First-principles data

r²SCAN shifted to the HSE06 gap gives NiRhSe₆ [P-1] a refractive index n for 589 nm light polarised at 41° to the c axis of 3.45, a refractive index n at 29° from [100] (λ = 589 nm) of 4.55 and a RI at 589 nm (vibration direction 35° from b) of 4.73. r²SCAN+rVV10 shifted to the HSE06 gap gives C₃₄H₂₈CaN₂O₈P₂ [C2] a refractive index n at 589 nm for polarisation normal to (100) of 1.60, a nb(589 nm) of 1.82 and a refractive index nc at 589 nm of 1.91. r²SCAN+rVV10 shifted to the HSE06 gap gives Hg₃BeSe₄ [I-42m] a RI at 589 nm (polarization ⊥ c) of 3.20 and a refractive index nc at 589 nm of 3.17. r²SCAN+rVV10 shifted to the HSE06 gap gives C₄H₆Cl₂N₂OV [P-1] a RI at 589 nm (vibration direction 45° from b) of 1.68, a refractive index n at 38° from [100] (λ = 589 nm) of 1.71 and a RI at 589 nm (vibration direction 51° from b) of 1.79. r²SCAN+rVV10 shifted to the HSE06 gap predicts that C12H40As2Mn3N8S8 [P-1] has a RI at 589 nm (vibration direction 34° from b) of 1.88, a refractive index n for 589 nm light polarised at 52° to the c axis of 1.92 and a refractive index n at 34° from [100] (λ = 589 nm) of 1.95. r²SCAN shifted to the HSE06 gap + SOC gives C₁₀H₁₀Cl₆N₂O₂U [P-1] a refractive index n at 27° from [100] (λ = 589 nm) of 1.60, a RI at 589 nm (vibration direction 49° from b) of 1.78 and a RI at 589 nm (vibration direction 42° from b) of 1.88. r²SCAN shifted to the HSE06 gap gives EuOF [R-3m] a RI at 589 nm (polarization ⊥ c) of 1.88 and a refractive index nc at 589 nm of 1.90. r²SCAN+U shifted to the HSE06 gap predicts that Li₂GaVO₄ [P-1] has an index of refraction at 589 nm approximately perpendicular to the bc-plane of 1.86, a RI at 589 nm (vibration direction 26° from b) of 1.98 and a refractive index n for 589 nm light polarised at 15° to the c axis of 2.11. r²SCAN shifted to the HSE06 gap + SOC gives rhombohedral BiAlO₃ [R3c] a RI at 589 nm (polarization ⊥ c) of 2.48 and a refractive index nc at 589 nm of 2.39. r²SCAN+U+rVV10 shifted to the HSE06 gap gives RbFe₂PdCl₈ [C2/m] a nb(589 nm) of 0.28, a refractive index n for 589 nm light polarised at 17° to the c axis of 1.93 and a refractive index n at 39° from [100] (λ = 589 nm) of 2.22. r²SCAN shifted to the HSE06 gap gives NaCu₂O₂ [Pnma] a refractive index at 589 nm for light polarized along a of 2.39, a nb(589 nm) of 2.66 and a refractive index nc at 589 nm of 2.09. r²SCAN+rVV10 shifted to the HSE06 gap gives Cs3GaS3 [C2/m] a refractive index n for 589 nm light polarised at 32° to the c axis of 1.97, a nb(589 nm) of 2.02 and a refractive index n at 48° from [100] (λ = 589 nm) of 2.06. r²SCAN shifted to the HSE06 gap gives Na₂RuH₂F₈ [C2/m] a refractive index n for 589 nm light polarised at 32° to the c axis of 1.52, a nb(589 nm) of 1.53 and a refractive index n at 57° from [100] (λ = 589 nm) of 1.53. r²SCAN+rVV10 shifted to the HSE06 gap predicts that C₉H₁₀BF₄NO₂ [P-1] has a refractive index n at 589 nm for polarisation normal to (100) of 1.47, a refractive index n for 589 nm light polarised at 57° to the c axis of 1.75 and a RI at 589 nm (vibration direction 31° from b) of 2.10. r²SCAN+U shifted to the HSE06 gap gives PbU₃O₈ [P-1] a RI at 589 nm (close to the ab-plane normal) of 2.56, a refractive index n at 16° from [100] (λ = 589 nm) of 2.64 and a RI at 589 nm (vibration direction 16° from b) of 2.97. r²SCAN+U shifted to the HSE06 gap predicts that ZnCoFe₄O₈ [R3m] has a RI at 589 nm (polarization ⊥ c) of 2.36 and a refractive index nc at 589 nm of 2.30. r²SCAN+rVV10 shifted to the HSE06 gap predicts that Cs2KAs [P63/mmc] has a RI at 589 nm (polarization ⊥ c) of 1.24 and a refractive index nc at 589 nm of 2.31. r²SCAN shifted to the HSE06 gap predicts that Cu₂HfSeS₂ [C2/m] has a refractive index n at 40° from [100] (λ = 589 nm) of 3.26, a nb(589 nm) of 3.35 and a refractive index n for 589 nm light polarised at 47° to the c axis of 3.55. r²SCAN+rVV10 shifted to the HSE06 gap gives AlTe [C2/m] a refractive index at 589 nm normal to the ab plane of 2.76, a nb(589 nm) of 2.92 and a refractive index at 589 nm for light polarized along a of 2.97. r²SCAN+rVV10 shifted to the HSE06 gap gives CsScP2S7 [C2] a RI at 589 nm (close to the ab-plane normal) of 2.22, a nb(589 nm) of 2.29 and a refractive index n at 5° from [100] (λ = 589 nm) of 2.36. r²SCAN shifted to the HSE06 gap gives KLiZn₂O₃ [P4₂/mnm] a RI at 589 nm (polarization ⊥ c) of 1.83 and a refractive index nc at 589 nm of 1.84. r²SCAN+U+rVV10 shifted to the HSE06 gap gives dittmarite-type NH₄CoPO₄·H₂O a refractive index at 589 nm for light polarized along a of 1.64, a nb(589 nm) of 1.62 and a refractive index nc at 589 nm of 1.65. r²SCAN+rVV10 shifted to the HSE06 gap gives NaTl₄In₃Br₈ [R-3m] a RI at 589 nm (polarization ⊥ c) of 2.55 and a refractive index nc at 589 nm of 2.54. r²SCAN+rVV10 shifted to the HSE06 gap predicts that CH₅ClNO₃PZn [P2₁/c] has an index of refraction at 589 nm approximately perpendicular to the bc-plane of 1.64, a refractive index n for 589 nm light polarised at 6° to the c axis of 1.65 and a nb(589 nm) of 1.65. r²SCAN shifted to the HSE06 gap predicts that Sr₇Sn(BO₃)₆ [R-3] has a RI at 589 nm (polarization ⊥ c) of 1.72 and a refractive index nc at 589 nm of 1.71. r²SCAN+rVV10 shifted to the HSE06 gap predicts that Cs₂CaYbSb₂ [P-4m2] has a RI at 589 nm (polarization ⊥ c) of 2.63 and a refractive index nc at 589 nm of 2.61. r²SCAN+U shifted to the HSE06 gap predicts that BaBe₂VF₈ [R-3] has a RI at 589 nm (polarization ⊥ c) of 1.49 and a refractive index nc at 589 nm of 1.48. r²SCAN+rVV10 shifted to the HSE06 gap predicts that Cu₂SnTe₂ [C2/c] has a refractive index n for 589 nm light polarised at 10° to the c axis of 2.60, an index of refraction at 589 nm approximately perpendicular to the bc-plane of 3.24 and a nb(589 nm) of 5.20. r²SCAN+rVV10 shifted to the HSE06 gap predicts that C₉H₁₃Cl₂N₃O [P-1] has a refractive index n at 26° from [100] (λ = 589 nm) of 1.62, a refractive index n for 589 nm light polarised at 30° to the c axis of 2.00 and a RI at 589 nm (vibration direction 40° from b) of 2.10. r²SCAN shifted to the HSE06 gap gives cotunnite HfO₂ [Pnma] a refractive index at 589 nm for light polarized along a of 2.27, a nb(589 nm) of 2.24 and a refractive index nc at 589 nm of 2.27. When HfO2 (phase not stated) is measured, the refractive index is 2.08 (at 600 nm, 298 K) and the refractive index is 1.95 (infrared). r²SCAN shifted to the HSE06 gap gives SrCl₂F₂ [C2/m] a nb(589 nm) of 1.48, a refractive index n at 28° from [100] (λ = 589 nm) of 1.49 and a refractive index n for 589 nm light polarised at 38° to the c axis of 1.89. r²SCAN+rVV10 shifted to the HSE06 gap gives (H₃O)Ga(H₅O₂)F₅·2H₂O [Pc] a nb(589 nm) of 1.41, an index of refraction at 589 nm approximately perpendicular to the bc-plane of 1.42 and a refractive index n for 589 nm light polarised at 7° to the c axis of 1.43.